Relaxed structures from a DFT study of Cl substituting for Si at the coincidence interface of Si-terminated NiSi2(111) with O-terminated α-quartz SiO2(0001)

They can include metastable forms and reference structures, such as a clean host or a free molecule. Learned potentials proposed many of the starting structures, and made any amorphous part.

A slab (ClNi37O48Si93), relaxed in r2SCAN with the first 33 atoms held:
179
Lattice="9.52 3.2978 0 -7.616 6.5957 0 0 0 39.83" pbc="T T F"
Si -4.753 6.442 14.971
Si -0.022 7.899 14.964
Si -1.244 3.285 15.147
Si 3.394 4.51 15.31
O 3.27 1.289 15.575
O 0.032 6.485 15.743
O -1.68 4.636 15.944
O 0.027 9.118 16.041
O -0.311 2.35 16.1
O 2.839 5.8 16.13
O -5.038 5.407 16.185
O 3.867 3.497 16.533
Si -0.934 5.776 16.896
Si 3.783 1.877 17.036
Si 0.15 2.378 17.685
Si 2.154 5.787 17.652
Si 0.15 8.963 17.681
Si -5.512 5.615 17.757
Si 5.957 5.669 17.897
Ni -1.815 7.686 18.267
Ni 2.075 1.288 18.502
Ni 4.016 4.518 18.508
Ni 0.282 4.607 18.478
Ni 7.779 4.514 18.612
Ni 2.062 7.893 18.561
Ni -3.65 4.499 18.675
Si 0.188 0.184 19.118
Si 5.871 3.309 19.104
Si 3.953 6.721 19.136
Si 2.116 3.443 19.202
Si -1.652 3.479 19.181
Si -3.659 6.703 19.183
Si 0.157 6.785 19.164
O 6.504 5.005 6.499
O -1.659 6.465 6.518
O 2.997 8.058 6.52
O 1.877 3.204 6.592
O 7.269 3.969 7.473
O 2.551 2.157 7.619
O 3.386 6.952 7.628
O -1.051 5.497 7.657
Si 6.281 5.099 8.097
Si -2.123 6.655 8.057
Si 2.554 8.283 8.059
Si 1.558 3.32 8.173
O -3.595 6.276 8.532
O 1.028 8.22 8.508
O 0.139 2.889 8.769
O 4.911 4.622 8.765
O -2.547 2.987 8.954
O -6.209 6.034 9.01
O -1.57 7.862 8.973
O 2.232 4.481 9.075
Si -0.125 8.192 9.629
Si -1.13 3.171 9.728
Si -4.751 6.305 9.651
Si 3.673 4.712 9.791
O -0.966 4.661 10.329
O 2.782 1.159 10.355
O 7.363 3.017 10.396
O 3.717 6.165 10.491
O -4.42 5.138 10.732
O 0.25 7.017 10.679
O -1.151 2.109 10.948
O 3.822 3.553 10.915
Si -0.329 5.695 11.4
Si 3.159 2.208 11.522
Si 4.388 7.214 11.522
Si 7.905 3.995 11.571
O 0.899 5.049 12.242
O 1.785 2.58 12.305
O 9.206 3.342 12.252
O -1.565 6.119 12.339
O 3.189 7.811 12.4
O 4.258 1.541 12.483
O 5.468 6.49 12.481
O 6.722 4.21 12.666
Si 1.131 3.759 13.206
Si 2.362 8.912 13.215
Si -2.458 7.063 13.274
Si 5.927 5.338 13.521
O -0.339 3.454 13.808
O 1.261 8.059 14.028
O -3.474 6.053 14.055
O -6.125 6.485 14.111
O -1.446 7.939 14.192
O 4.629 4.769 14.309
O 2.152 3.994 14.433
O -2.619 2.599 14.679
Si -1.748 7.788 20.622
Si 0.227 4.543 20.741
Si 4.001 4.478 20.738
Si 2.101 1.246 20.753
Si 7.817 4.535 20.819
Si 2.09 7.839 20.786
Si -3.572 4.552 20.856
Ni 5.906 3.389 21.527
Ni 4.009 6.695 21.526
Ni 0.2 0.145 21.595
Ni -1.667 3.435 21.602
Ni 2.108 3.436 21.613
Ni -3.623 6.738 21.602
Ni 0.171 6.746 21.564
Si 0.215 2.331 22.329
Si 4.003 2.324 22.303
Si -5.524 5.611 22.302
Si -1.703 5.643 22.314
Si 2.083 5.641 22.289
Si 5.923 5.612 22.273
Si 0.195 8.93 22.296
Si 5.897 3.426 23.847
Si 0.194 0.136 23.906
Si -1.687 3.44 23.9
Si 2.112 3.425 23.903
Si -3.616 6.705 23.893
Si 0.194 6.744 23.873
Si 3.997 6.715 23.855
Ni 4.014 2.301 24.631
Ni -1.693 5.635 24.649
Ni 2.088 5.641 24.635
Ni 5.907 5.637 24.601
Ni 0.179 8.946 24.633
Ni 0.21 2.337 24.665
Ni -5.522 5.589 24.658
Si 4.004 4.528 25.336
Si 2.103 1.19 25.404
Si -3.599 4.524 25.424
Si 0.218 4.541 25.447
Si 7.791 4.558 25.407
Si -1.699 7.822 25.425
Si 2.077 7.826 25.42
Si 3.992 2.244 26.959
Si 0.195 2.332 26.989
Si -1.645 5.64 26.987
Si 5.808 5.697 27.026
Si 0.157 8.968 26.972
Si -5.522 5.463 27.087
Si 2.192 5.685 27.058
Ni 4.009 4.393 27.57
Ni 2.074 1.16 27.682
Ni 0.233 4.532 27.748
Ni -3.474 4.58 27.71
Ni 7.782 4.586 27.684
Ni -1.693 7.821 27.739
Ni 1.96 7.871 27.699
Si 2.126 3.385 28.43
Si 0.157 0.129 28.468
Si 5.901 3.446 28.467
Si -3.613 6.725 28.504
Si -1.677 3.438 28.57
Si 0.187 6.714 28.584
Ni 3.996 6.708 28.55
Si 3.979 4.701 29.835
Si 2.108 1.18 30.043
Si 7.81 4.489 30.029
Si -3.746 4.426 30.055
Si 0.203 4.524 30.127
Si 2.205 7.737 30.06
Si -1.705 7.83 30.114
Ni 0.208 0.094 30.71
Ni 2.135 3.422 30.652
Ni 5.878 3.454 30.699
Ni -3.627 6.674 30.767
Ni -1.692 3.354 30.886
Ni 0.196 6.719 30.88
Ni 3.947 6.688 31.062
Si -1.732 5.627 31.55
Si 3.923 2.181 31.613
Si 0.179 8.959 31.591
Si 0.357 2.222 31.662
Si -5.558 5.634 31.658
Si 2.029 5.561 31.82
Si 5.888 5.74 31.832
Ni 4.082 4.346 32.106
Si 2.083 3.452 33.105
Si 6.326 3.612 33.135
Si -1.483 2.144 33.158
Si -2.552 4.153 33.203
Cl -5.718 5.857 33.739

A slab (ClNi37O48Si93), relaxed in r2SCAN with the first 33 atoms held:
179
Lattice="9.52 3.2978 0 -7.616 6.5957 0 0 0 39.83" pbc="T T F"
Si -4.753 6.442 14.971
Si -0.022 7.899 14.964
Si -1.244 3.285 15.147
Si 3.394 4.51 15.31
O 3.27 1.289 15.575
O 0.032 6.485 15.743
O -1.68 4.636 15.944
O 0.027 9.118 16.041
O -0.311 2.35 16.1
O 2.839 5.8 16.13
O -5.038 5.407 16.185
O 3.867 3.497 16.533
Si -0.934 5.776 16.896
Si 3.783 1.877 17.036
Si 0.15 2.378 17.685
Si 2.154 5.787 17.652
Si 0.15 8.963 17.681
Si -5.512 5.615 17.757
Si 5.957 5.669 17.897
Ni -1.815 7.686 18.267
Ni 2.075 1.288 18.502
Ni 4.016 4.518 18.508
Ni 0.282 4.607 18.478
Ni 7.779 4.514 18.612
Ni 2.062 7.893 18.561
Ni -3.65 4.499 18.675
Si 0.188 0.184 19.118
Si 5.871 3.309 19.104
Si 3.953 6.721 19.136
Si 2.116 3.443 19.202
Si -1.652 3.479 19.181
Si -3.659 6.703 19.183
Si 0.157 6.785 19.164
O 6.5 5.013 6.493
O -1.649 6.472 6.516
O 3.002 8.053 6.517
O 1.881 3.213 6.589
O 7.269 3.978 7.466
O 2.553 2.163 7.616
O 3.39 6.952 7.63
O -1.043 5.505 7.656
Si 6.281 5.108 8.091
Si -2.115 6.664 8.054
Si 2.56 8.286 8.056
Si 1.56 3.327 8.171
O -3.588 6.285 8.528
O 1.034 8.228 8.507
O 0.14 2.897 8.764
O 4.915 4.629 8.763
O -2.546 2.997 8.946
O -6.202 6.04 9.002
O -1.564 7.871 8.97
O 2.234 4.485 9.075
Si -4.745 6.308 9.647
Si -0.119 8.199 9.628
Si -1.13 3.18 9.722
Si 3.677 4.713 9.79
O -0.964 4.669 10.324
O 2.784 1.156 10.36
O 7.371 3.022 10.396
O 3.721 6.162 10.498
O -4.412 5.134 10.719
O 0.255 7.022 10.677
O -1.155 2.119 10.942
O 3.827 3.55 10.909
Si -0.33 5.703 11.398
Si 3.157 2.211 11.522
Si 4.383 7.226 11.518
Si 7.897 4.01 11.57
O 0.894 5.058 12.246
O 1.781 2.589 12.298
O 9.189 3.37 12.278
O -1.571 6.13 12.328
O 3.17 7.84 12.366
O 4.251 1.549 12.493
O 5.45 6.517 12.503
O 6.7 4.229 12.648
Si 1.129 3.765 13.205
Si 2.354 8.924 13.214
Si -2.46 7.068 13.274
Si 5.919 5.351 13.522
O -0.34 3.456 13.808
O 1.263 8.058 14.028
O -3.473 6.054 14.055
O -6.124 6.484 14.111
O -1.445 7.941 14.191
O 4.628 4.771 14.311
O 2.152 3.995 14.431
O -2.619 2.598 14.679
Si -1.746 7.787 20.62
Si 0.227 4.543 20.742
Si 3.999 4.478 20.738
Si 2.101 1.246 20.754
Si 7.813 4.535 20.819
Si 2.093 7.84 20.787
Si -3.571 4.55 20.857
Ni 5.903 3.387 21.525
Ni 4.01 6.694 21.527
Ni 0.197 0.148 21.592
Ni -1.666 3.432 21.603
Ni 2.106 3.435 21.614
Ni -3.621 6.739 21.599
Ni 0.174 6.749 21.562
Si 0.216 2.331 22.336
Si 4.002 2.324 22.305
Si -5.524 5.615 22.291
Si -1.7 5.642 22.306
Si 2.082 5.64 22.287
Si 5.923 5.609 22.273
Si 0.192 8.933 22.294
Si 5.892 3.423 23.846
Si 0.192 0.138 23.904
Si -1.683 3.434 23.901
Si 2.111 3.421 23.905
Si -3.609 6.706 23.89
Si 0.199 6.744 23.87
Si 3.998 6.714 23.856
Ni 4.012 2.299 24.638
Ni -5.521 5.596 24.636
Ni -1.683 5.631 24.635
Ni 2.09 5.637 24.632
Ni 5.907 5.628 24.602
Ni 0.176 8.951 24.631
Ni 0.213 2.334 24.678
Si 4.002 4.523 25.343
Si 2.106 1.184 25.421
Si -3.596 4.526 25.392
Si 7.793 4.559 25.424
Si -1.697 7.817 25.424
Si 2.082 7.828 25.399
Si 0.223 4.541 25.454
Si 4.001 2.239 26.967
Si 0.214 2.328 27.007
Si -1.632 5.64 26.975
Si 5.806 5.689 27.023
Si 0.166 8.975 26.97
Si -5.514 5.478 27.062
Si 2.194 5.685 27.056
Ni 4 4.389 27.581
Ni 2.098 1.148 27.704
Ni -3.478 4.586 27.655
Ni 7.794 4.595 27.711
Ni -1.679 7.808 27.738
Ni 1.983 7.882 27.658
Ni 0.242 4.538 27.765
Si 5.898 3.439 28.438
Si 0.18 0.115 28.5
Si 2.125 3.364 28.456
Si -3.604 6.713 28.545
Si -1.681 3.465 28.568
Si 0.235 6.736 28.576
Ni 4.01 6.721 28.564
Si -3.782 4.432 29.94
Si 3.943 4.719 29.854
Si 7.767 4.538 30.043
Si 2.274 7.81 30.027
Si 2.102 1.136 30.108
Si 0.213 4.556 30.138
Si -1.689 7.822 30.101
Ni 0.126 0.171 30.728
Ni 2.118 3.437 30.674
Ni 5.837 3.444 30.66
Ni -3.58 6.619 30.831
Ni 0.276 6.784 30.85
Ni -1.737 3.441 30.899
Ni 3.982 6.697 31.082
Si 3.919 2.164 31.536
Si 5.901 5.62 31.618
Si -1.564 5.731 31.594
Si 0.156 9.01 31.593
Si 0.299 2.253 31.745
Si 2.043 5.588 31.812
Ni 4.064 4.274 32.165
Si -4.668 5.113 32.307
Si 1.994 3.56 33.125
Si 6.249 3.656 33.126
Si -1.661 2.256 33.166
Si -2.531 4.384 33.166
Cl -5.798 5.922 33.867

A slab (Ni37O48Si94), relaxed in r2SCAN with the first 33 atoms held:
179
Lattice="9.52 3.2978 0 -7.616 6.5957 0 0 0 39.83" pbc="T T F"
Si -4.753 6.442 14.971
Si -0.022 7.899 14.964
Si -1.244 3.285 15.147
Si 3.394 4.51 15.31
O 3.27 1.289 15.575
O 0.032 6.485 15.743
O -1.68 4.636 15.944
O 0.027 9.118 16.041
O -0.311 2.35 16.1
O 2.839 5.8 16.13
O -5.038 5.407 16.185
O 3.867 3.497 16.533
Si -0.934 5.776 16.896
Si 3.783 1.877 17.036
Si 0.15 2.378 17.685
Si 2.154 5.787 17.652
Si 0.15 8.963 17.681
Si -5.512 5.615 17.757
Si 5.957 5.669 17.897
Ni -1.815 7.686 18.267
Ni 2.075 1.288 18.502
Ni 4.016 4.518 18.508
Ni 0.282 4.607 18.478
Ni 7.779 4.514 18.612
Ni 2.062 7.893 18.561
Ni -3.65 4.499 18.675
Si 0.188 0.184 19.118
Si 5.871 3.309 19.104
Si 3.953 6.721 19.136
Si 2.116 3.443 19.202
Si -1.652 3.479 19.181
Si -3.659 6.703 19.183
Si 0.157 6.785 19.164
O 6.503 5.005 6.496
O -1.65 6.477 6.517
O 2.998 8.053 6.518
O 1.883 3.213 6.591
O 7.272 3.972 7.473
O 2.555 2.164 7.618
O 3.388 6.95 7.63
O -1.046 5.506 7.655
Si 6.283 5.104 8.094
Si -2.118 6.664 8.055
Si 2.557 8.282 8.058
Si 1.562 3.327 8.172
O -3.591 6.285 8.526
O 1.032 8.221 8.51
O 0.141 2.898 8.765
O 4.916 4.626 8.766
O -2.545 2.995 8.946
O -6.205 6.036 9.004
O -1.567 7.868 8.976
O 2.235 4.486 9.076
Si -4.747 6.308 9.646
Si -0.12 8.197 9.632
Si -1.129 3.18 9.722
Si 3.678 4.713 9.792
O -0.965 4.67 10.323
O 2.781 1.16 10.355
O 7.371 3.022 10.396
O 3.724 6.163 10.497
O -4.411 5.138 10.722
O 0.252 7.023 10.684
O -1.153 2.119 10.942
O 3.825 3.551 10.913
Si -0.328 5.698 11.4
Si 3.159 2.208 11.521
Si 4.383 7.228 11.519
Si 7.896 4.01 11.57
O 0.899 5.049 12.241
O 1.786 2.581 12.305
O 9.187 3.37 12.28
O -1.565 6.118 12.34
O 3.168 7.841 12.365
O 4.258 1.54 12.483
O 5.449 6.52 12.505
O 6.698 4.231 12.646
Si 1.131 3.76 13.206
Si 2.353 8.924 13.214
Si -2.457 7.064 13.274
Si 5.918 5.352 13.522
O -0.339 3.455 13.808
O 1.264 8.057 14.029
O -3.473 6.054 14.056
O -6.124 6.484 14.111
O -1.445 7.941 14.191
O 4.627 4.772 14.31
O 2.152 3.994 14.433
O -2.618 2.597 14.679
Si -1.745 7.787 20.621
Si 0.229 4.541 20.741
Si 4.002 4.475 20.737
Si 2.104 1.244 20.754
Si 7.819 4.532 20.819
Si 2.092 7.836 20.788
Si -3.571 4.548 20.856
Ni 5.907 3.388 21.523
Ni 4.01 6.69 21.525
Ni 0.203 0.142 21.596
Ni -1.665 3.431 21.599
Ni 2.109 3.433 21.613
Ni -3.62 6.736 21.598
Ni 0.174 6.743 21.566
Si 0.217 2.329 22.328
Si 4.007 2.322 22.3
Si -5.519 5.607 22.298
Si -1.701 5.638 22.312
Si 2.086 5.636 22.292
Si 5.925 5.611 22.271
Si 0.195 8.928 22.291
Si 5.899 3.428 23.841
Si 0.198 0.131 23.907
Si -1.682 3.437 23.896
Si 2.116 3.42 23.903
Si -3.608 6.702 23.889
Si 0.199 6.74 23.875
Si 3.998 6.71 23.854
Ni 4.021 2.301 24.627
Ni -5.512 5.582 24.649
Ni -1.689 5.628 24.646
Ni 2.092 5.633 24.642
Ni 5.91 5.64 24.598
Ni 0.176 8.946 24.626
Ni 0.214 2.332 24.666
Si 4.014 4.524 25.34
Si 2.111 1.183 25.396
Si -3.593 4.523 25.434
Si 7.789 4.558 25.405
Si -1.697 7.815 25.423
Si 2.079 7.826 25.407
Si 0.217 4.538 25.452
Si 4.009 2.245 26.951
Si 0.198 2.33 26.988
Si -1.642 5.634 26.982
Si 5.813 5.702 27.018
Si 0.145 8.972 26.962
Si -5.514 5.456 27.077
Si 2.198 5.682 27.063
Ni 4.028 4.392 27.576
Ni 2.096 1.153 27.668
Ni -3.468 4.581 27.731
Ni 7.774 4.59 27.683
Ni -1.692 7.81 27.741
Ni 1.957 7.878 27.674
Ni 0.228 4.525 27.762
Si 0.155 0.14 28.431
Si 2.14 3.383 28.408
Si 5.907 3.433 28.496
Si -3.601 6.718 28.535
Si -1.684 3.429 28.609
Si 0.196 6.715 28.582
Ni 3.993 6.714 28.552
Si 4.006 4.73 29.83
Si 2.152 1.198 29.993
Si 7.775 4.499 30.03
Si 2.191 7.775 30.004
Si -3.74 4.403 30.063
Si 0.206 4.546 30.13
Si -1.722 7.79 30.113
Ni 2.165 3.433 30.62
Ni 0.22 0.166 30.656
Ni 5.902 3.369 30.741
Ni -3.634 6.658 30.83
Ni 0.21 6.743 30.885
Ni -1.696 3.335 30.962
Ni 3.902 6.739 31.079
Si 3.921 2.208 31.632
Si 0.369 2.291 31.584
Si -1.7 5.628 31.6
Si -5.579 5.651 31.631
Si 0.221 8.961 31.665
Si 2.007 5.537 31.811
Ni 4.096 4.418 32.071
Si 5.771 6.002 32.11
Si 0.088 0.094 33.037
Si 2.101 3.41 33.079
Si 6.163 3.678 33.131
Si -1.511 2.01 33.169
Si -2.34 4.148 33.345

A slab (ClNi37O48Si93), relaxed in r2SCAN with the first 33 atoms held:
179
Lattice="9.52 3.2978 0 -7.616 6.5957 0 0 0 39.83" pbc="T T F"
Si -4.753 6.442 14.971
Si -0.022 7.899 14.964
Si -1.244 3.285 15.147
Si 3.394 4.51 15.31
O 3.27 1.289 15.575
O 0.032 6.485 15.743
O -1.68 4.636 15.944
O 0.027 9.118 16.041
O -0.311 2.35 16.1
O 2.839 5.8 16.13
O -5.038 5.407 16.185
O 3.867 3.497 16.533
Si -0.934 5.776 16.896
Si 3.783 1.877 17.036
Si 0.15 2.378 17.685
Si 2.154 5.787 17.652
Si 0.15 8.963 17.681
Si -5.512 5.615 17.757
Si 5.957 5.669 17.897
Ni -1.815 7.686 18.267
Ni 2.075 1.288 18.502
Ni 4.016 4.518 18.508
Ni 0.282 4.607 18.478
Ni 7.779 4.514 18.612
Ni 2.062 7.893 18.561
Ni -3.65 4.499 18.675
Si 0.188 0.184 19.118
Si 5.871 3.309 19.104
Si 3.953 6.721 19.136
Si 2.116 3.443 19.202
Si -1.652 3.479 19.181
Si -3.659 6.703 19.183
Si 0.157 6.785 19.164
O 6.506 5.006 6.5
O -1.656 6.468 6.52
O 3 8.058 6.522
O 1.879 3.205 6.593
O 7.271 3.97 7.475
O 2.553 2.158 7.621
O 3.386 6.952 7.631
O -1.051 5.498 7.659
Si 6.283 5.102 8.098
Si -2.122 6.658 8.058
Si 2.555 8.284 8.061
Si 1.56 3.321 8.175
O -3.595 6.278 8.531
O 1.028 8.223 8.508
O 0.141 2.891 8.77
O 4.914 4.625 8.766
O -2.545 2.991 8.954
O -6.209 6.034 9.012
O -1.57 7.863 8.976
O 2.233 4.482 9.077
Si -0.124 8.194 9.63
Si -1.129 3.174 9.728
Si -4.75 6.305 9.652
Si 3.675 4.712 9.792
O -0.963 4.663 10.329
O 2.783 1.158 10.359
O 7.364 3.018 10.397
O 3.719 6.163 10.495
O -4.416 5.137 10.73
O 0.253 7.02 10.68
O -1.153 2.112 10.948
O 3.825 3.552 10.914
Si -0.329 5.698 11.401
Si 3.158 2.21 11.523
Si 4.388 7.218 11.522
Si 7.902 3.999 11.572
O 0.898 5.054 12.246
O 1.783 2.584 12.303
O 9.201 3.35 12.26
O -1.568 6.123 12.335
O 3.184 7.82 12.391
O 4.254 1.544 12.489
O 5.464 6.498 12.489
O 6.715 4.215 12.662
Si 1.13 3.762 13.207
Si 2.36 8.915 13.215
Si -2.459 7.065 13.275
Si 5.925 5.342 13.522
O -0.34 3.454 13.808
O 1.262 8.058 14.028
O -3.474 6.052 14.055
O -6.125 6.486 14.112
O -1.446 7.94 14.193
O 4.628 4.769 14.31
O 2.151 3.993 14.434
O -2.619 2.598 14.68
Si -1.746 7.788 20.622
Si 0.226 4.539 20.738
Si 4 4.477 20.739
Si 2.102 1.243 20.752
Si 7.813 4.53 20.818
Si 2.093 7.836 20.787
Si -3.568 4.548 20.857
Ni 5.902 3.387 21.534
Ni 4.015 6.694 21.53
Ni 0.199 0.143 21.591
Ni -1.666 3.427 21.605
Ni 2.105 3.433 21.609
Ni -3.62 6.737 21.602
Ni 0.173 6.741 21.559
Si 0.218 2.327 22.334
Si 3.998 2.323 22.309
Si -5.522 5.613 22.299
Si -1.701 5.637 22.312
Si 2.086 5.638 22.285
Si 5.924 5.609 22.283
Si 0.194 8.926 22.289
Si 0.196 0.134 23.902
Si -1.684 3.429 23.903
Si 2.11 3.424 23.898
Si 5.891 3.424 23.853
Si -3.61 6.705 23.894
Si 0.197 6.739 23.866
Si 4.004 6.717 23.86
Ni 4.002 2.302 24.639
Ni -1.685 5.624 24.643
Ni 2.095 5.643 24.625
Ni 5.907 5.632 24.623
Ni 0.178 8.941 24.621
Ni 0.218 2.329 24.678
Ni -5.518 5.598 24.651
Si 2.103 1.183 25.443
Si -3.601 4.528 25.418
Si 0.23 4.539 25.441
Si 3.998 4.525 25.351
Si 7.798 4.549 25.404
Si -1.705 7.819 25.405
Si 2.083 7.829 25.409
Si 0.21 2.325 27.004
Si 3.981 2.253 26.964
Si -1.641 5.63 26.974
Si 2.195 5.692 27.046
Si 5.809 5.698 27.045
Si 0.157 8.963 26.956
Si -5.518 5.486 27.085
Ni 3.993 4.401 27.59
Ni 2.08 1.167 27.745
Ni 0.258 4.529 27.745
Ni -3.489 4.598 27.698
Ni 7.794 4.569 27.681
Ni -1.704 7.814 27.7
Ni 1.973 7.886 27.679
Si 5.897 3.44 28.433
Si 0.153 0.128 28.503
Si -1.68 3.435 28.497
Si 2.134 3.392 28.505
Si -3.6 6.721 28.535
Si 0.19 6.725 28.532
Ni 3.99 6.715 28.578
Si 3.968 4.717 29.86
Si 2.247 7.694 30.016
Si 2.121 1.191 30.117
Si -3.674 4.427 30.055
Si 0.22 4.531 30.106
Si 7.818 4.479 30.05
Si -1.702 7.847 30.054
Ni 5.875 3.486 30.648
Ni -1.667 3.34 30.749
Ni 2.113 3.419 30.776
Ni -7.425 6.625 30.762
Ni -3.597 6.699 30.824
Ni 0.184 6.738 30.807
Ni 4.065 6.688 31.117
Si 0.241 2.193 31.503
Si -5.515 5.59 31.538
Si -1.71 5.572 31.561
Si 0.142 8.931 31.588
Si 2.022 5.71 31.719
Si 4.191 2.161 31.787
Si 6.019 5.635 32.007
Ni 4.06 4.361 32.11
Si 6.054 3.329 33.072
Si -1.964 3.819 33.127
Si 2.109 3.915 33.166
Si 0.111 2.853 33.73
Cl 0.117 1.633 35.382

A slab (Ni37O48Si94), relaxed in r2SCAN with the first 33 atoms held:
179
Lattice="9.52 3.2978 0 -7.616 6.5957 0 0 0 39.83" pbc="T T F"
Si -4.753 6.442 14.971
Si -0.022 7.899 14.964
Si -1.244 3.285 15.147
Si 3.394 4.51 15.31
O 3.27 1.289 15.575
O 0.032 6.485 15.743
O -1.68 4.636 15.944
O 0.027 9.118 16.041
O -0.311 2.35 16.1
O 2.839 5.8 16.13
O -5.038 5.407 16.185
O 3.867 3.497 16.533
Si -0.934 5.776 16.896
Si 3.783 1.877 17.036
Si 0.15 2.378 17.685
Si 2.154 5.787 17.652
Si 0.15 8.963 17.681
Si -5.512 5.615 17.757
Si 5.957 5.669 17.897
Ni -1.815 7.686 18.267
Ni 2.075 1.288 18.502
Ni 4.016 4.518 18.508
Ni 0.282 4.607 18.478
Ni 7.779 4.514 18.612
Ni 2.062 7.893 18.561
Ni -3.65 4.499 18.675
Si 0.188 0.184 19.118
Si 5.871 3.309 19.104
Si 3.953 6.721 19.136
Si 2.116 3.443 19.202
Si -1.652 3.479 19.181
Si -3.659 6.703 19.183
Si 0.157 6.785 19.164
O 6.504 5.005 6.5
O -1.653 6.469 6.52
O 3 8.055 6.522
O 1.878 3.208 6.593
O 7.273 3.972 7.475
O 2.553 2.159 7.619
O 3.389 6.951 7.632
O -1.047 5.499 7.658
Si 6.284 5.102 8.099
Si -2.119 6.658 8.058
Si 2.558 8.283 8.061
Si 1.561 3.322 8.175
O -3.592 6.279 8.531
O 1.032 8.222 8.511
O 0.142 2.892 8.773
O 4.916 4.623 8.77
O -2.545 2.992 8.953
O -6.206 6.035 9.011
O -1.567 7.863 8.976
O 2.235 4.482 9.078
Si -0.122 8.195 9.632
Si -1.129 3.176 9.728
Si -4.748 6.307 9.652
Si 3.677 4.712 9.794
O -0.964 4.666 10.329
O 2.784 1.16 10.357
O 7.367 3.02 10.397
O 3.721 6.165 10.495
O -4.414 5.139 10.73
O 0.253 7.021 10.684
O -1.154 2.115 10.949
O 3.824 3.553 10.918
Si -0.328 5.698 11.402
Si 3.159 2.209 11.524
Si 4.387 7.221 11.522
Si 7.901 4.002 11.572
O 0.899 5.052 12.244
O 1.783 2.581 12.305
O 9.198 3.355 12.265
O -1.565 6.121 12.339
O 3.181 7.824 12.386
O 4.256 1.542 12.487
O 5.461 6.503 12.493
O 6.712 4.217 12.66
Si 1.131 3.76 13.207
Si 2.359 8.917 13.215
Si -2.458 7.064 13.276
Si 5.924 5.344 13.522
O -0.34 3.454 13.808
O 1.262 8.059 14.028
O -3.474 6.052 14.056
O -6.125 6.485 14.111
O -1.446 7.941 14.193
O 4.628 4.77 14.31
O 2.152 3.993 14.434
O -2.619 2.598 14.68
Si -1.745 7.787 20.622
Si 0.227 4.538 20.739
Si 4.002 4.474 20.739
Si 2.104 1.245 20.752
Si 7.814 4.531 20.818
Si 2.096 7.834 20.787
Si -3.567 4.546 20.857
Ni 5.905 3.385 21.533
Ni 4.016 6.692 21.532
Ni 0.2 0.144 21.586
Ni -1.664 3.427 21.605
Ni 2.107 3.434 21.613
Ni -3.619 6.736 21.601
Ni 0.175 6.741 21.558
Si 0.218 2.326 22.334
Si 4.001 2.322 22.307
Si -5.523 5.612 22.296
Si -1.698 5.638 22.311
Si 2.087 5.638 22.289
Si 5.927 5.607 22.282
Si 0.197 8.925 22.29
Si 0.195 0.137 23.898
Si -1.682 3.429 23.902
Si 2.11 3.427 23.902
Si 5.895 3.421 23.853
Si -3.608 6.704 23.892
Si 0.201 6.74 23.865
Si 4.006 6.715 23.861
Ni 4.004 2.299 24.636
Ni -5.522 5.599 24.644
Ni -1.68 5.626 24.643
Ni 2.098 5.648 24.635
Ni 5.913 5.628 24.621
Ni 0.184 8.939 24.624
Ni 0.217 2.331 24.679
Si 4.002 4.523 25.346
Si 2.102 1.183 25.438
Si -3.601 4.529 25.402
Si 0.234 4.54 25.443
Si 7.802 4.545 25.409
Si -1.701 7.82 25.406
Si 2.086 7.831 25.423
Si 0.207 2.324 27.005
Si 3.981 2.25 26.96
Si -1.635 5.632 26.972
Si 5.811 5.698 27.042
Si 0.162 8.959 26.96
Si -5.52 5.493 27.075
Si 2.205 5.698 27.057
Ni 4 4.398 27.581
Ni 2.076 1.169 27.738
Ni -3.494 4.606 27.67
Ni 7.797 4.561 27.69
Ni -1.703 7.814 27.705
Ni 1.979 7.894 27.706
Ni 0.268 4.529 27.751
Si 5.894 3.438 28.432
Si 0.167 0.137 28.54
Si -1.684 3.439 28.474
Si 2.142 3.385 28.501
Si -3.609 6.728 28.53
Si 0.189 6.729 28.533
Ni 3.997 6.713 28.583
Si 3.962 4.689 29.861
Si -3.7 4.442 30.005
Si 7.834 4.456 30.049
Si 2.27 7.715 30.041
Si 2.098 1.203 30.125
Si 0.197 4.521 30.106
Si -1.725 7.853 30.06
Ni 5.834 3.496 30.649
Ni -1.696 3.337 30.721
Ni 2.13 3.42 30.769
Ni -7.405 6.639 30.822
Ni -3.623 6.703 30.81
Ni 0.165 6.745 30.806
Ni 4.076 6.656 31.104
Si -1.752 5.577 31.537
Si 0.227 2.292 31.601
Si 0.125 8.94 31.604
Si -5.479 5.597 31.684
Si 1.997 5.714 31.68
Si 4.153 2.196 31.757
Si 6.075 5.532 31.841
Ni 3.982 4.41 32.232
Si 6.012 3.296 33.079
Si -1.99 3.788 33.07
Si 1.821 3.876 33.079
Si 4.683 6.981 33.34
Si -0.004 2.603 33.95
